crystal & symmetry & system & theory & remark & a_iso(⁹¹Zr) [MHz] \\
\hline
monoclinic ZrO2 & P21/c & Cl on O's site next to Sr on Zr's site, charge -2, spin 1/2, on the O site with 3 Zr at a mean 2.09 Å, about C1 symmetry, nucleus: Zr with 7 O at 2.06 to 2.30 Å, 3.09 Å from the atom with the most spin & DD-PBE0 on HSE06 geometries & hardly checked against measurements for such a metal; much of the isotropic part may be the PAW potential's error; the isotropic part is numerically unsure by about 3 MHz; the orbital term is left out, and may be large; the isotropic part lacks core polarization & 34.8 \\